First-principles data

| compound | case | method | remark | transition-state energy relative to that on the clean surface, both referenced to the gas phase [eV] |
|---|---|---|---|---|
| reaction Ru(EtCp)2* → Ru(EtCp)* + (EtCp)* on Ru(0001) precovered with 1.3 (EtCp) per nm² | 1.59 nm² cell | RPBE//rev-vdW-DF2 | the clean surface's value is doubtful; DFT didn't follow the whole path | 0.05 |
| the reaction H2* → 2 H* on Mo(110) precovered with 2.9 (CH3)3CN per nm² | 1.75 nm² cell | r2SCAN+rVV10//rev-vdW-DF2 | the same calculation in rev-vdW-DF2 missed its lab check on clean surfaces' barriers; the clean surface's cell may differ in width | 0.02 |
| reaction Ir(MeCp)(chd)* → Ir(cyclo[C(CH2)CHCHCHCH])(chd)* + H* on Ir(111) precovered with 5.6 NH per nm² | 1.61 nm² cell, chd: 1,3-cyclohexadiene | RPBE//rev-vdW-DF2 | the layer has a lower arrangement that the search missed; the barrier may be too high, as the path starts above the reactants' lowest state; the search may have missed a lower arrangement of the layer; it binds differently on the clean surface | 0.57 |